DFT results

We ran r²SCAN-D4//ωB97X-D3(BJ) on gaseous PdCp2 (name: bis(cyclopentadienyl)palladium) (remark: not checked against measurements; a ground state's spin is unsure) and found that its VIE is 6.02 eV, its vertical electron affinity EA_v is 0.45 eV and its EA_ad (rearranged anion structure) is 1.36 eV.
When gaseous Fe(NO)2 (name: dinitrosyliron) is calculated with B2GP-PLYP-D3(BJ)//ωB97X-D3(BJ) (remark: not checked against measurements), the VIE is 8.07 eV, the adiabatic electron affinity E$_{ea}$ is 1.84 eV and the vertical electron detachment energy of the anion is 1.86 eV.